{"compound": "GaSnBi2", "space_group": "P4/mmm", "method": "r²SCAN+rVV10", "calculated band gap in the presence of spin-orbit coupling [eV]": 0.00}